Crystal  Space group  System  Functional  Remark  Theoretical bandgap [eV]  expt.
Cs2ZnGe3S8  No. 14  geometry optimized at the r²SCAN+rVV10 level  G0W0@HSE06  it relaxed far from the starting structure  4.17  Cs2ZnGe3S8 (phase not stated): band gap = 3.32 eV
ZrI3  Pmmn  -  optB86b-vdW  -  0.00  -